Computed values

Compound, Symmetry, System, observed, Method, Result
CsO, Immm, "(010) surface, 9.5 Å film", -, r²SCAN, surface energy 0.2 J/m2
zinc oxide ZnO, F-43m, -, "ZnO (hexagonal, P63mc): Young's modulus 122 GPa (293 K, polycrystal average from single-crystal data); ZnO (wurtzite, P63mc): shear modulus 43 GPa (single crystal, average computed from measured stiffnesses), Poisson's ratio 0.356 (single crystal, average computed from measured stiffnesses)", GGA-PBE, shear modulus (Hill average) 40.71 GPa; Young's modulus (Hill average) 110.6 GPa; elastic constant C11 156.4 GPa; elastic constant C12 116.2 GPa; elastic constant C44 65.02 GPa; Poisson's ratio (Hill average) 0.358